## HfNbMo2N4 [P2/m, #10], at the lattice parameters of HfZrMo2N4
AM05 results
computed energy gap: 0.00 eV

## RhPt2Zn [Cmmm]
HSEsol results
computed energy gap: 0.00 eV

## CsRbTlInTe2 [Pm]
evGW0@r²SCAN results
computed energy gap: 1.91 eV

## BaCa2As2 [P-3m1, #164]
HSE06 results
computed energy gap: 2.06 eV